{"formula": "Sn2RuLa5", "sg": "Pbam", "xc": "DFT-PBEsol", "elastic Debye temperature [K]": 195.5}
{"formula": "PtMo2C", "sg": "P-3m1", "case": "(10-10) surface, 5.0 Å slab", "xc": "DFT-HSE06", "remark": "doubtful", "density of states within about 0.2 eV of the Fermi level [states/eV per atom]": 0.501}
{"formula": "BiSnIn3", "sg": "C2/m", "case": "Ga_In defect (next to 3 Bi, 6 In and 3 Sn), 1 out of 18", "xc": "DFT-PBEsol", "remark": "doubtful: the cells may differ in a second way, such as a distortion that only some of them made, so their differences needn't come from the stated change", "substitution energy [eV]": 0.19}
{"formula": "Cr2V5Ta", "sg": "I4/mmm", "xc": "AM05", "density of states within about 0.4 eV of the Fermi level [states/eV per atom]": 1.297}
{"formula": "HfZr3Ir4Ni4", "sg": "Cm", "xc": "DFT-r2SCAN", "mean distance from Hf to its 15 nearest neighbours [Å]": 3.011, "mean distance from Zr to its 15 nearest neighbours [Å]": 3.015}
{"formula": "B-type scandium oxide", "case": "vanadium-on-Sc substitution (site 3 of 3), 1 out of 12", "xc": "WC", "remark": "doubtful: it includes the strain energy of another functional's geometry", "substitution energy [eV]": 3.58}
{"formula": "CaBa2TeO6", "sg": "Fm-3m", "xc": "DFT-HSE06", "volume [Å³/atom]": 14.8}
{"formula": "Al5Cu5Ag2", "sg": "P3m1", "case": "neutral V_Ag defect (next to 9 Ag and 3 Al), 48-atom cell, μ_i = μ_i(pure element)", "xc": "DFT (LDA)", "remark": "doubtful: it includes the strain energy of another functional's geometry", "formation energy [eV]": 0.64}
{"formula": "SnAl5Ca2Sr3", "sg": "P-6m2", "case": "neutral H_i defect, 33-atom cell, μ_i = μ_i(pure element)", "xc": "LAK", "remark": "doubtful: it includes the strain energy of another functional's geometry", "formation energy [eV]": -0.29}
{"formula": "1T-platinum diselenide", "sg": "P-3m1", "case": "vanadium-on-Pt substitution, 1 out of 9", "xc": "r²SCAN+D3(BJ)", "density of states within about 0.4 eV of the Fermi level [states/eV per atom]": 0.230, "spin polarisation near the Fermi level [%]": 33.17, "net spin moment of the cell [μB]": 1.909, "largest spin moment on one atom [μB]": 1.800}
{"formula": "full-Heusler Fe2ZrSi", "case": "Pb_Si defect, 1 out of 8", "xc": "DFT-r2SCAN", "lattice constant a [Å]": 5.943, "mean distance from the doped site to its 8 nearest neighbours [Å]": 2.662, "change in volume per atom [%]": 2.684}
{"formula": "HgCuAgGeSe4", "sg": "I-4", "case": "Cd_Hg defect, 1 out of 4", "xc": "r²SCAN+rVV10+SOC", "remark": "doubtful: it includes the strain energy of another functional's geometry", "substitution energy [eV]": -0.88}
{"formula": "ZnGaAlS4", "sg": "I-4", "case": "Cu substituting for Zn, 1 in 5", "xc": "DFT-HSE06", "lattice constant a [Å]": 5.362, "lattice constant c [Å]": 10.31, "mean distance from the doped site to its 4 nearest neighbours [Å]": 2.310, "change in volume per atom [%]": -0.081}
{"formula": "Sc2GaAl2N5", "sg": "Imm2", "case": "neutral Al-on-Sc antisite (site 1 of 2), 50-atom cell, from the pure elements", "xc": "r²SCAN+D3(BJ)-ATM", "formation energy [eV]": 0.31}
{"formula": "KAlSe2", "sg": "C2/c", "xc": "PET-OMat-S+D3(BJ) (machine-learned potential)", "shear modulus (Hill average) [GPa]": 6.80, "Young's modulus (Hill average) [GPa]": 18.25, "Poisson's ratio (Hill average)": 0.343, "longitudinal speed of sound in a polycrystal [km/s]": 2.960, "transverse speed of sound in a polycrystal [km/s]": 1.447, "elastic Debye temperature [K]": 158.1}
{"formula": "ZrSeTe", "sg": "Cm", "case": "Cl_Te defect (site 1 of 4), 1 out of 12", "xc": "r²SCAN+D3(BJ)", "lattice constant a [Å]": 14.77, "lattice constant b [Å]": 3.865, "lattice constant c [Å]": 13.39, "mean distance from the doped site to its 3 nearest neighbours [Å]": 2.733, "change in volume per atom [%]": -0.925}
{"formula": "FeCoNiAl", "sg": "F-43m", "case": "neutral Al-on-Fe antisite, 32-atom cell, from the pure elements", "xc": "MACE-MPA-0 (machine-learned potential)", "formation energy [eV]": -0.95}
{"formula": "bct Sn", "sg": "I4/mmm", "case": "(101) surface, 10.3 Å film", "xc": "PET-MAD-S 1.6 (machine-learned potential)", "surface energy [J/m2]": 0.34, "experiment": "Sn (I41/amd): mean surface energy = 0.685 J/m² (solid-vapour, at the melting point)"}
{"formula": "ilmenite cadmium metastannate", "sg": "R-3", "case": "Al_Cd defect, 1 out of 8", "xc": "DFT (LDA)", "remark": "doubtful: it includes the strain energy of another functional's geometry", "substitution energy [eV]": -3.03}
{"formula": "ZnAgAu2", "sg": "R-3m", "case": "(11-20) surface, 8.6 Å slab", "xc": "vdW-DF3-opt2", "work function [eV]": 4.75}
{"formula": "Al4MgCa", "sg": "F-43m", "case": "Cd_Al defect, x_Cd = 3.12%", "xc": "r²SCAN+rVV10", "density of states within about 0.4 eV of the Fermi level [states/eV per atom]": 0.464}
{"formula": "GaIn4As5", "sg": "I-4", "case": "(100) surface, 19.0 Å slab", "xc": "DFT-PBEsol", "ionization energy [eV]": 4.73}
{"formula": "Sr2Pt4CuAl3", "sg": "P-4m2", "case": "Ni substituting for Cu, 1 in 4", "xc": "MACE-MPA-0 (machine-learned potential)", "substitution energy [eV]": 0.25}
{"formula": "NiPd6Ti", "sg": "P4/mmm", "case": "neutral V_Pd defect (site 2 of 2), 32-site supercell", "xc": "DFT-r2SCAN", "density of states within about 0.4 eV of the Fermi level [states/eV per atom]": 0.761, "spin polarisation near the Fermi level [%]": -21.10, "largest spin moment on one atom [μB]": 1.238}